Q: What does DFT-r2SCAN give for a Zn atom (bonded to 3 O; 3.81 Å from the defect) at an O vacancy holding one H (charge -1; as H on metal; the missing O was bonded to 1 In and 2 Zn; nearest metals Zn at 1.8 Å, Zn at 2.0 Å, In at 2.2 Å, In at 3.2 Å and Zn at 3.3 Å) in a-In-Zn-O (cation ratio In:Zn = 1:2) (remark: such values missed their lab check; a learned potential made the glass; it may ionize in a larger cell; metals trap two of the electrons, and in HSE06 such forms are almost never as stable as charge +1)?
A: The nuclear quadrupole coupling constant C_Q of ⁶⁷Zn is 50.3 MHz and the asymmetry η_Q of the quadrupole coupling tensor is 0.45.

Q: What does DFT-r2SCAN give for a Zn atom (bonded to 4 O; 2.96 Å from the defect) at an O vacancy holding one H (charge -1; as H on metal; the missing O was bonded to 1 Ga and 2 Zn; nearest metals Ga at 1.8 Å, Zn at 2.1 Å, In at 2.5 Å, Zn at 3.0 Å and Zn at 3.4 Å) in a-InGaZnO4 (remark: such values missed their lab check; a learned potential made the glass; metals trap two of the electrons, and in HSE06 such forms are almost never as stable as charge +1; includes a lasting rearrangement of the glass)?
A: The nuclear quadrupole coupling constant C_Q of ⁶⁷Zn is 31.7 MHz and the asymmetry η_Q of the quadrupole coupling tensor is 0.76.

Q: What does LAK on r2SCAN geometries give for a Zn atom (bonded to 4 O; 3.83 Å from the defect) at interstitial H (charge +1; as a hydroxyl; nearest metals Zn at 2.3 Å, Zn at 2.3 Å, Zn at 2.5 Å, Zn at 2.5 Å and In at 2.6 Å) in a-In-Zn-O (cation ratio In:Zn = 1:3) (remark: such values missed their lab check; a learned potential made the glass)?
A: The nuclear quadrupole coupling constant C_Q of ⁶⁷Zn is 18.2 MHz.

Q: What does r2SCAN with semicore states give for a Zn atom (bonded to 4 O at 1.90 to 2.07 Å) in a-In–Ga–Zn–O with cation ratio In:Ga:Zn = 1:1:2 (defect-free, quenched sample 6) (remark: such values missed their lab check; a learned potential made the glass)?
A: The nuclear quadrupole coupling constant C_Q of ⁶⁷Zn is 19.4 MHz.